First-principles data

compound & system & functional & r(Y-N) (center to ligand) [Å] & N–Y–N valence angle [degrees] \\
\hline
gaseous Y(NCO)3 & name: tris(isocyanato)yttrium & ωB97X-D3(BJ) & 2.147 & 120 \\